Computed values

| Crystal | Symmetry | Case | Theory | Remark | Result |
|---|---|---|---|---|---|
| ordered Hf0.2Ti0.8N | R-3m | - | GGA-PBE | - | density of states within about 0.4 eV of the Fermi level 0.411 states/eV per atom |
| Hf4C3N | Pm-3m | P on the C site (P(C)), 1 in every 12 substituted | GGA-PBE | doubtful | substitution energy 1.13 eV |